{"formula": "SrPbTeO6", "sg": "P312", "xc": "PBEsol", "effective mass of electrons [m0]": 0.41}